First-principles data

* orthorhombic PtGeS (Pca2_1, #29): r2SCAN hole mass (along b) 0.31 m_e, hole mass (along a) 0.41 m_e, hole mass (along c) 0.74 m_e
* CeMg2H7 (P41212): r2SCAN hole mass (in the ab plane) 23 m_e, hole mass (along c) 18 m_e